Simulation summary

Calculations on the point defect Cl_i in WO3 (P21/c) with HSE06 hybrid DFT yield a r_min(Cl–O), charge state q = +3 of 1.58 Å, a r_min(Cl–O), charge state q = +1 of 1.64 Å and a r_min(Cl–W), charge state q = -1 of 2.36 Å. Calculations on interstitial Cl in YAG (Y3Al5O12) (Ia-3d) with HSE06 hybrid DFT yield a r_min(Cl–O), charge state q = +3 of 1.63 Å and a r_min(Cl–O), charge state q = +1 of 1.66 Å. With HSE06 hybrid DFT, we obtain for interstitial Cl in B-Ta2O5 (C2/c) (remark: this charge state isn't settled) a r_min(Cl–O), charge state q = +5 of 1.50 Å, a r_min(Cl–O), charge state q = +3 of 1.57 Å, a r_min(Cl–O), charge state q = +1 of 1.77 Å and a r_min(Cl–O), charge state q = -1 of 2.44 Å. Calculations on the point defect Cl_i in hexagonal La2O3 with HSE06 hybrid DFT (remark: this charge state isn't settled) yield a r_min(Cl–O), charge state q = -1 of 2.66 Å. With HSE06 hybrid DFT, we obtain for the point defect Cl_i in anatase TiO2 (I41/amd) (remark: this charge state isn't settled) a r_min(Cl–O), charge state q = +5 of 1.51 Å, a r_min(Cl–O), charge state q = +3 of 1.62 Å, a r_min(Cl–O), charge state q = +1 of 1.71 Å and a r_min(Cl–Ti), charge state q = -1 of 2.34 Å. With r2SCAN meta-GGA, we obtain for the point defect Cl_i in bixbyite In2O3 a r_min(Cl–O), charge state q = +3 of 1.75 Å, a r_min(Cl–O), charge state q = +1 of 1.81 Å, a r_min(Cl–O), charge state q = 0 of 2.29 Å and a r_min(Cl–In), charge state q = -1 of 2.44 Å. With DD-RSH-CAM, we obtain for interstitial Cl in ZrO2 (Pca21) (remark: this charge state isn't settled) a r_min(Cl–O), charge state q = +3 of 1.58 Å and a r_min(Cl–Zr), charge state q = -3 of 2.42 Å. With HSE06 hybrid DFT, we obtain for the point defect Cl_i in alpha-TeO2 (P41212) a r_min(Cl–O), charge state q = +1 of 1.68 Å and a r_min(Cl–O), charge state q = -1 of 2.56 Å. Calculations on the point defect Cl_i in ordered inverse spinel Zn2SnO4 (P4122) with HSE06 hybrid DFT (remark: this charge state isn't settled) yield a r_min(Cl–O), charge state q = +2 of 1.61 Å.